compound, symmetry, system, functional, result, expt.
N1 Pa1 S1, "P4/nmm, No. 129", no spin, r2SCAN+rVV10, density ρ 9.45 g/cm3; atomization energy per atom 7.08 eV atom⁻¹, -
Na2CrReO6, C2/m, -, r2SCAN+U, density ρ 5.89 g/cm3, -
O5 Ta1 V1, "P4/n, No. 85", -, r²SCAN, density ρ 5.70 g/cm3; ΔE vs. competing phases 26 meV per atom; atomization energy per atom 6.64 eV atom⁻¹, -
Li2ZnSiO4, Pmn21, -, PBE, density ρ 3.40 g/cm3; ΔE vs. competing phases -31 meV per atom; atomization energy per atom 4.96 eV atom⁻¹, -
CsIBr2 (cesium dibromoiodate(I)), "R-3m, No. 166", -, r2SCAN+rVV10, density ρ 4.54 g/cm3; ΔE vs. competing phases -45 meV per atom; atomization energy per atom 2.43 eV atom⁻¹, "CsIBr2 (orthorhombic, Pnma): density 4.2 g/cm³"
Cl3 N1 Na2 Sr2, "R-3m, No. 166", -, r²SCAN, density ρ 3.16 g/cm3; ΔE vs. competing phases 1 meV per atom; atomization energy per atom 3.69 eV atom⁻¹, -
Be1 I1 Ni1, "P4/nmm, No. 129", -, r2SCAN+rVV10, density ρ 5.10 g/cm3; atomization energy per atom 3.22 eV atom⁻¹; density of states at the Fermi level 0.544 per eV per atom, -
Ag2UTcO6, R-3, -, r²SCAN, density ρ 8.41 g/cm3; ΔE vs. competing phases 70 meV per atom; atomization energy per atom 5.30 eV atom⁻¹, -
Au2 La1 Sn2, "P4/nmm, No. 129", -, r²SCAN, density ρ 10.43 g/cm3; ΔE vs. competing phases -11 meV per atom; atomization energy per atom 4.12 eV atom⁻¹; density of states at the Fermi level 0.40 per eV per atom, -
Rb3 S12 Sb3 Y4, "P-1, No. 2", -, r2SCAN+rVV10, density ρ 3.78 g/cm3; ΔE vs. competing phases 79 meV per atom; atomization energy per atom 4.46 eV atom⁻¹, -
La1 Mg2 Ni9, "R-3m, No. 166", -, r²SCAN, density ρ 7.39 g/cm3; ΔE vs. competing phases 5 meV per atom; atomization energy per atom 4.30 eV atom⁻¹; density of states at the Fermi level 0.67 per eV per atom, density 7.11 g/cm³
Cs3 I1 Te1, "Pnma, No. 62", -, PBE, density ρ 3.74 g/cm3; ΔE vs. competing phases 34 meV per atom; atomization energy per atom 2.39 eV atom⁻¹, -
Ca1 Fe2 S4, "I422, No. 97", -, r²SCAN, density ρ 3.12 g/cm3; ΔE vs. competing phases 41 meV per atom; atomization energy per atom 4.36 eV atom⁻¹, -
Cs1 P2 Pd2, "I4/mmm, No. 139", -, r2SCAN+rVV10, density ρ 5.73 g/cm3; ΔE vs. competing phases 72 meV per atom; atomization energy per atom 3.87 eV atom⁻¹; density of states at the Fermi level 0.43 per eV per atom, -
Mn5 Ni2 O12, "R-3, No. 148", -, PBE, density ρ 5.48 g/cm3; ΔE vs. competing phases 27 meV per atom; atomization energy per atom 4.98 eV atom⁻¹, -
EuMg(SO4)2, P-3, -, r²SCAN, density ρ 4.05 g/cm3; ΔE vs. competing phases 7 meV per atom; atomization energy per atom 4.94 eV atom⁻¹, -
Rb3VO4, P21, -, r²SCAN, density ρ 3.82 g/cm3; ΔE vs. competing phases 33 meV per atom; atomization energy per atom 4.60 eV atom⁻¹, -
Ca1 O3 Tc1, "R-3c, No. 167", -, r²SCAN, density ρ 5.29 g/cm3; atomization energy per atom 5.78 eV atom⁻¹, -
As1 Ho1 S1, "Pnma, No. 62", -, PBE, density ρ 7.29 g/cm3; ΔE vs. competing phases -56 meV per atom; density of states at the Fermi level 0.01 per eV per atom, -
As2 Cs2 Zr1, "Ibam, No. 72", -, r2SCAN+rVV10, density ρ 4.26 g/cm3; atomization energy per atom 3.62 eV atom⁻¹, -
Cl6 Fe1 Li1 Mn1, "Pnn2, No. 34", -, r2SCAN+U, density ρ 2.87 g/cm3, -
Cl1 Rh1 Te1, "P63mc, No. 186", -, r2SCAN+D4, density ρ 6.30 g/cm3, -
CoPa2O6, Immm, -, r2SCAN+U, density ρ 9.25 g/cm3, -
CdZrF6, R-3, -, r2SCAN+U, density ρ 3.79 g/cm3; ΔE vs. competing phases 28 meV per atom, -